{"formula": "IrRhZnAl", "sg": "F-43m", "xc": "rev-vdW-DF2", "remark": "doubtful", "density of states within about 0.4 eV of the Fermi level [states/eV per atom]": 0.313}
{"formula": "monoclinic ordered In0.75Ga0.25S", "sg": "Cm", "case": "biaxial ε∥ = +1%, (100) plane", "xc": "r2SCAN+D3(BJ)", "hole mass (harmonic mean over directions) [m_e]": 0.337, "energy relative to the unstrained cell [meV/atom]": 1.583, "mean in-plane stress, positive in tension [GPa]": 1.033}